Zn$_{2}$Au$_{2}$Ba$_{3}$P$_{4}$ in #164, at 8 GPa by HSE03 => density of states within about 0.4 eV of the Fermi energy 0.120 states/eV per atom